Calculated properties

monoclinic STa₆(001) surface
functional: r2SCAN
surface energy: 1.92 J m⁻²

CaN₃Ti₂(011̄1) surface (space group P3̄m1)
functional: r2SCAN
surface energy: 1.40 J m⁻²

Al₂C₂Hf₃Ta(101̄1) surface (space group P3m1)
functional: r²SCAN+rVV10
surface energy: 2.50 J m⁻²

MgWRu2 (space group Fm-3m), (110) surface
functional: r2SCAN
surface energy: 2.64 J m⁻²

Co₁₁SmTi(100) surface (space group Imm2)
functional: r2SCAN
surface energy: 2.27 J m⁻²

RhIn3 (space group P42/mnm), (212) surface
functional: RPBE
surface energy: 0.62 J m⁻²

AlBi₂In(101) surface (space group I4̄2d)
functional: r²SCAN+rVV10
surface energy: 0.57 J m⁻²

hexagonal yttrium indium oxide(213̄0) surface (space group P6₃cm)
functional: r²SCAN+rVV10
surface energy: 1.35 J m⁻²

ReTiW₂(001) surface (space group Immm)
functional: PBEsol
surface energy: 3.30 J m⁻²

Zr2NbSi2 (space group P4/mbm), (301) surface
functional: r2SCAN
surface energy: 2.38 J m⁻²

Lu11Y12ZrO26(O2)11 (space group P1), (1-11) surface
functional: r2SCAN
surface energy: 1.13 J m⁻²

Sn2OF5 (space group C2/m), (20-1) surface
functional: r2SCAN
surface energy: 0.47 J m⁻²

Cu₂Ni₁₅Y₂(011̄2) surface (space group R3̄m)
functional: r2SCAN
surface energy: 2.11 J m⁻²

Hf₃ScZr₂(101̄3) surface (space group P6̄2m)
functional: r2SCAN
surface energy: 1.97 J m⁻²

HfSc₂Se₄(201) surface (space group Cmmm)
functional: PBEsol
surface energy: 0.48 J m⁻²

InLaPd₂(101̄6) surface (space group P6₃/mmc)
functional: r2SCAN
surface energy: 1.07 J m⁻²

ZnBeSi2N4 (space group I-4), (102) surface
functional: r²SCAN+rVV10
surface energy: 2.75 J m⁻²

La₁₂S₂₈Sn₅(001) surface (space group P1)
functional: r²SCAN+rVV10
surface energy: 0.76 J m⁻²

SrCaP2 (space group P-62m), (11-20) surface
functional: r2SCAN
surface energy: 0.78 J m⁻²

NZnZr₃(010) surface (space group Cmcm)
functional: LDA
surface energy: 1.92 J m⁻²

Mg8ZnN6 (space group P63/mcm), (10-10) surface
functional: r2SCAN
surface energy: 1.51 J m⁻²

Ca₇GaIr₁₆O₄₈(010) surface (space group Cm)
functional: r2SCAN
remark: may be polar
surface energy: 0.68 J m⁻²

Ca₂GaO₆Sb(100) surface (space group P2₁/c)
functional: r2SCAN
surface energy: 1.55 J m⁻²

HfTi₃(213̄0) surface (space group P6/mmm)
functional: r²SCAN+rVV10
surface energy: 2.55 J m⁻²

CuZn2AlS4 (space group I-42m), (110) surface
functional: r²SCAN+rVV10
surface energy: 0.76 J m⁻²

CoTaV(111) surface (space group Amm2)
functional: r2SCAN
surface energy: 3.05 J m⁻²

ZrZn (space group Pm-3m), (210) surface
functional: r2SCAN
surface energy: 2.00 J m⁻²

Ag2ZnGeTe4 (space group I-4), (103) surface
functional: r²SCAN+rVV10
surface energy: 0.47 J m⁻²

OsRuV₂(111) surface (space group Fm3̄m)
functional: r2SCAN
surface energy: 2.96 J m⁻²

LiNd₂Si₂(210) surface (space group P4/mbm)
functional: r2SCAN
surface energy: 1.15 J m⁻²

Mn₂NbS₆(001) surface (space group C2/m)
functional: r²SCAN+rVV10
surface energy: 0.17 J m⁻²

Er₃Ga₄Zn₇(001) surface (space group C2/m)
functional: r2SCAN
surface energy: 1.24 J m⁻²